formula	symmetry	theory	electron effective mass m* [m_0]
MgHg2ZnTe4	Pmm2	HSE06	0.08
Rb2Mg2PSb	P4mm	MGGAC	0.36
Mg2Hg2TeSe3	Fmm2	MS0	0.10
Lu2TaNbSe8	P2	r²SCAN	1.18
Cd4Se2STe	Pm	TM	0.09
PbHg3ZnS5	R3m	GGA-PBEsol	0.08
Zn5S2Te3	Imm2	optB88-vdW	0.10
YNbO4 (yttrium niobate)	I41/amd	r2SCAN+D3(BJ)-ATM	1.03